First-principles data

bare m-HfO2(-111) surface, surface O atom (bonded to 2 Hf, and to Si of the adsorbate; 0.1 Å above the adsorbate-free surface's top heavy atom) beside reacted Si2H6 (split into SiH3 (on O) and SiH3 (on Hf)), adsorbate coverage of 0.76 per nm² by r2SCAN ΔSCF on r2SCAN+rVV10 geometries (remark: its lab check passed, but had no case like this; other products may be lower) => core-level O 1s binding energy (from the vacuum level of the adsorbate-free surface, calibrated to one measured line) 536.64 eV, core-level O 1s binding-energy shift (relative to the substrate's own line) 1.16 eV, initial-state part of the O 1s shift (relative to the substrate's own line) 0.42 eV, final-state (screening) part of the O 1s shift (relative to the substrate's own line) 0.74 eV
α-cristobalite SiO2(101) with 4.9 single silanols per nm², surface O atom (bonded to Si, and to Al of the adsorbate; 0.3 Å below the adsorbate-free surface's top heavy atom) beside the adsorbed product of the step O-AlMe(OiPr)* + O3 → O-AlMe(OCMe2-OOOH)* (earlier: AlMe2(OiPr) monomer binds at O-H and loses Me as CH4), coverage 0.61 per nm² by r2SCAN ΔSCF on r2SCAN+rVV10 geometries (remark: its lab check passed, but had no case like this; the product may have lower forms) => core-level O 1s binding energy (from the vacuum level of the adsorbate-free surface, calibrated to one measured line) 536.73 eV, core-level O 1s binding-energy shift (relative to the substrate's own line) -1.24 eV, initial-state part of the O 1s shift (relative to the substrate's own line) -1.13 eV, final-state (screening) part of the O 1s shift (relative to the substrate's own line) -0.11 eV
hydroxylated α-Al2O3(0001) surface with 15.3 bridging OH groups per nm², surface O atom (bonded to H and Al, and to P of the adsorbate; donating 2 H bonds to O; 0.5 Å above the adsorbate-free surface's top heavy atom) beside intact adsorbed PF5, adsorbate coverage of 0.73 per nm² by PBEsol ΔSCF on r2SCAN+rVV10 geometries (remark: its lab check passed, but had no case like this; at best metastable, as a reacted form is lower; a bond of the surface opens) => core-level O 1s binding energy (from the vacuum level of the adsorbate-free surface, calibrated to one measured line) 536.91 eV, core-level O 1s binding-energy shift (relative to the substrate's own line) 2.57 eV
bare m-ZrO2(-111) surface, surface O atom (bonded to 3 Zr, and to W of the adsorbate; 0.5 Å below the adsorbate-free surface's top heavy atom) beside reacted WF6 (split into F5W (on O and Zr) and F (on Zr)), adsorbate coverage of 0.75 per nm² by PBEsol ΔSCF on r2SCAN+rVV10 geometries (remark: its lab check passed, but had no case like this; other products may be lower) => core-level O 1s binding energy (from the vacuum level of the adsorbate-free surface, calibrated to one measured line) 535.88 eV, core-level O 1s binding-energy shift (relative to the substrate's own line) 0.54 eV